When KNa₂YBr₃Cl₃ (P1, no. 1) is calculated with DFT-LDA (remark: doubtful: it includes the strain energy of another functional's geometry), the ΔH_f is -2.1 eV atom⁻¹.

When iridium-site bismuth (site 2 of 2) in TaIr (Pmma) (sublattice concentration 1/12) is calculated with OFR2 (remark: doubtful: it includes the strain energy of another functional's geometry), the ΔE_sub is 3.2 eV.

We ran HSE06 hybrid DFT on MnCr₃Al₄B₄ (Cm, no. 8) and found that its D(E) averaged from about 0.4 eV below to about 0.4 eV above E_F is 0.383 states/eV per atom and its formation energy referenced to the Cmmm phases of MnAlB and CrAlB is 7.995 meV per atom.

We ran DFT (PBEsol) on a substitutional Ta impurity at the Y site (Ta_Y) in fergusonite yttrium vanadate (site fraction 1/4) (remark: doubtful: it relaxed to a cell whose proportions differ from the given one's by over 8%) and found that its net spin magnetization integrated over the cell is 1.999 Bohr magnetons and its maximum site-projected spin moment is 0.671 Bohr magnetons.

We ran HSE06 hybrid DFT on Nb₅Mo₇Pt₂Al₂ (Pm, no. 6) and found that its D(E) averaged from about 0.4 eV below to about 0.4 eV above E_F is 0.724 states/eV per atom.

When AgSb₃Te₄ (I4/mmm, no. 139) is calculated with MACE-MPA-0 (machine-learned potential), the ΔH_f is -0.1 eV atom⁻¹.

When the (112̄0) facet of Sr₂TeBr₂ (P3̄m1, no. 164) (slab thickness = 9.5 Å) is calculated with r2SCAN meta-GGA, the electron affinity χ is 1.9 eV.

When HgN₂ (C2/m, no. 12) is calculated with DFT-LDA (remark: doubtful: it includes the strain energy of another functional's geometry), the ΔH_f is 0.1 eV atom⁻¹.

When Cr₂Co₅Ni (I4/mmm, no. 139) is calculated with r2SCAN meta-GGA (remark: doubtful: the cells may be in different spin or electronic states, so their differences needn't come from the stated change), the maximum site-projected spin moment is 2.429 Bohr magnetons and the formation energy referenced to the Pm3̄m phases of CrNi₃ and CrCo₃ is 7.621 meV per atom.

When a substitutional Cl impurity at the O site (Cl_O) (site 1 of 7) in Y₃TaO₇ (P1̄, no. 2) (site fraction 1/28) is calculated with r2SCAN meta-GGA, the net spin magnetization integrated over the cell is 1 Bohr magnetons and the maximum site-projected spin moment is 0.360 Bohr magnetons.

We ran HSE03 on BaCoTaO₅ (C2/c, no. 15) and found that its magnetic moment is 0.5 Bohr magnetons per atom.

We ran r2SCAN meta-GGA on YSeO3F (P21/m) and found that its calculated direct gap E_g,dir is 4.563 eV.

We ran r2SCAN meta-GGA on Ti₄Co₅Ag (P4/mmm, no. 123) and found that its D(E) averaged from about 0.2 eV below to about 0.2 eV above E_F is 0.786 states/eV per atom.

We ran r2SCAN meta-GGA on a substitutional Se impurity at the O site (Se_O) (4-fold site) in CaTiO₃ (calcium titanium trioxide) (Imma, no. 74) (site fraction 1/24) and found that its unit cell dimension a is 5.519 Å, its c-axis lattice parameter is 5.515 Å and its ⟨d⟩ from the doped site to its 2 NNs is 2.348 Å.

When a substitutional Ir impurity at the Zn site (Ir_Zn) in ZnTe (zinc telluride) (site fraction 1/16) is calculated with SOGGA, the net spin magnetization integrated over the cell is 2.993 Bohr magnetons and the maximum site-projected spin moment is 1.351 Bohr magnetons.

We ran N12 on a neutral interstitial Li atom (Liᵢ) in Rb₂ZnGe (Cmcm, no. 63) (cell size N_atoms = 32) (remark: doubtful) and found that its net spin magnetization integrated over the cell is 0.249 Bohr magnetons and its maximum site-projected spin moment is 0.012 Bohr magnetons.

When Ti₅SbP₂ (I4/mcm, no. 140) is calculated with PET-MAD-S 1.6 (machine-learned potential), the ΔH_f is -1.1 eV atom⁻¹.

When the (110) surface of Na5Cl4Br (C2/m) (3.8 Å film) is calculated with v2-sregTM, the ionization potential (IP) is 6.7 eV.

When the (010) facet of CoPTe (Pca2₁, no. 29) (slab thickness = 17.4 Å) is calculated with HSE06 hybrid DFT, the electron affinity χ is 4.2 eV.

We ran vdW-DF3-opt1 on Y₈CoIn₃ (P6₃mc, no. 186) and found that its calculated electronic gap between occupied and empty levels is 0.000 eV.

We ran r2SCAN meta-GGA on Bi2Sb2AsP3 (Cm) and found that its formation energy referenced to the Pm phases of BiSbAs₂ and BiSbP₂ is -0.205 meV per atom.

When a substitutional Cr impurity at the Ru site (Cr_Ru) in RuAl₆ (Cmcm, no. 63) (site fraction 1/4) is calculated with r2SCAN+rVV10, the D(E) averaged from about 0.4 eV below to about 0.4 eV above E_F is 0.261 states/eV per atom.

When a substitutional N impurity at the O site (N_O) (site 2 of 2) in BaSnO₃ (barium metastannate) (I4/mcm, no. 140) (site fraction 1/18) is calculated with r2SCANh (remark: doubtful), the calculated widest gap in the density of states around E_F is 1.479 eV and the calculated electronic gap between occupied and empty levels is 1.479 eV. As measured, BaSnO3 (cubic perovskite, Pm-3m) has a band gap of 2.99 eV (single crystal, 298 K, indirect, melt-grown, undoped, optical absorption).

When a neutral Pt vacancy (site 1 of 7) in Pt11Al5 (P2/m) (32-atom cell) is calculated with HISS, the D(E) averaged from about 0.4 eV below to about 0.4 eV above E_F is 0.251 states/eV per atom.